Computed values

crystal & system & theory & remark & most stable defect charge state at the valence-band edge of 4H-SiC [e] & q at EF = E_CBM (4H-SiC) [e] \\
\hline
near-interface carbon interstitial in SiO₂/4H-SiC(112̄0) & depth 0.7 Å in 4H-SiC (interface 2), coordination 1C+3Si for q = +2, 1C+3Si for q = -2 & r2SCAN & one site in one model; shallow levels aren't counted; includes a wider rearrangement of the stack; the defect moves or rebonds away from this site; its depth differs with its charge & 1 & -2 \\